| formula | symmetry | case | theory | result |
|---|---|---|---|---|
| WN | Pm-3m | (110) surface, 6.7 Å film | r²SCAN+SOC | density of states within about 0.2 eV of the Fermi energy 0.553 states/eV per atom |
| sodium bismuth oxide Na3BiO4 | P2/c, No. 13 | (010)-oriented surface, slab thickness = 13.4 Å | r2SCAN | EA 3.50 eV |
| intermetallic RhPtGa4 | P4/mmm, No. 123 | zinc substitutional on gallium (ZnGa), substitution level 1/16 | r2SCAN | density of states within about 0.4 eV of the Fermi energy 0.415 states/eV per atom |
| nickel gallium antimonide Ni8Ga2Sb | C2/m, No. 12 | (001)-oriented surface, slab thickness = 5.5 Å | HSE06 | calculated band gap 0.00 eV |